Calculated properties

1. PbBiPO6 (#149): PBEsol bulk modulus 109 GPa
2. La5P4S (#71): PBEsol bulk modulus 81 GPa
3. ordered Hg0.75Zn0.25S0.5Se0.5 (#35): Stillinger-Weber (force field) bulk modulus 64 GPa
4. strontium copper bismuth antimonide (Sr2Cu2BiSb) (#115): HSE06 bulk modulus 46 GPa
5. chromium tantalum zirconium carbide (Cr2TaZrC4) (#10), lattice fixed to that of Cr2TaNbC4: r2SCAN bulk modulus 288 GPa
6. manganese cobalt hafnium silicide (MnCoHfSi2) (#119): r2SCAN bulk modulus 199 GPa
7. Co3GeTe4 (#121): PET-OMat-S (machine-learned potential) bulk modulus 32 GPa
8. Ca2GeSb2 (#36): PET-OMat-S (machine-learned potential) bulk modulus 37 GPa
9. Ta2VSiC4 (#156): PBEsol bulk modulus 216 GPa
10. Fe7Co5PtNi (P4mm): EAM (force field) (remark: doubtful: it relaxed to a cell whose proportions differ from the given one's by over 8%) bulk modulus 188 GPa
11. SrCaSn4 (P2/m): MACE-MPA-0 (machine-learned potential) bulk modulus 36 GPa
12. lithium manganese chloride (Li2MnCl4) (#82): PET-OMat-S (machine-learned potential) bulk modulus 13 GPa
13. CoCuAl2 intermetallic (#139): PET-OMat-S (machine-learned potential) bulk modulus 144 GPa
14. Ir7Ni2 intermetallic (#162): MACE-MPA-0 (machine-learned potential) bulk modulus 353 GPa
15. Cs2SnCl2At2 (#139): r2SCAN bulk modulus 15 GPa
16. Ta8Ru3Cd intermetallic (#123): MACE-MPA-0 (machine-learned potential) bulk modulus 208 GPa
17. YSn3 intermetallic (#221), lattice fixed to that of USn3: r2SCAN bulk modulus 66 GPa
18. zirconium platinum nickel silicide (Zr2PtNi3Si4) (#115): HSE06 bulk modulus 192 GPa
19. CuGa2PSe2 (#119): SevenNet-0 (machine-learned potential) bulk modulus 67 GPa
20. copper bismuth oxide (CuBiO2) (#11): rev-vdW-DF2 bulk modulus 51 GPa
21. cinnabar (HgS) (P3221): LDA bulk modulus 35 GPa; vs measured: bulk modulus = 19.4 GPa (α (cinnabar), 298 K)
22. ordered Hf0.2Ti0.8N (#139): HSE06 bulk modulus 296 GPa
23. Zr2ZnAl intermetallic (#47): MACE-MPA-0 (machine-learned potential) bulk modulus 101 GPa
24. Ca3Ag2In (P4/mmm): HSE06 bulk modulus 35 GPa